Calculated properties

r²SCAN predicts that ReTaSi in No. 189 has a Re–Si nearest-neighbor distance of 2.42 Å and a Ta–Si nearest-neighbor distance of 2.65 Å.